First-principles data

Calculations on the reaction Ru(EtCp)2 → Ru(EtCp)* + EtCp* (Ru(EtCp)2 = bis(ethylcyclopentadienyl)ruthenium) on m-HfO₂(-111) with surface hydroxyls present as bridging OH (2.3 nm⁻²) and terminal OH (2.3 nm⁻²) (cell footprint 1.31 nm²) with rev-vdW-DF2//r2SCAN+rVV10 (remark: r2SCAN+rVV10 missed its lab check on barriers) yield an energy barrier with respect to the adsorbed state of 2.60 eV and an apparent barrier (transition state vs. separated reactants) of 1.74 eV.